Simulation summary

Formula; Symmetry; Theory; Result
La4Sn2O; I4/mmm; r²SCAN; "density 6.39 g/cm³; energy above competing phases 34 meV/atom; cohesive energy 5.07 eV/atom; states at Fermi level 0.47 per eV per atom"
CsKTiO3; C2/c; r²SCAN; "density 4.11 g/cm³; energy above competing phases 17 meV/atom; cohesive energy 5.08 eV/atom"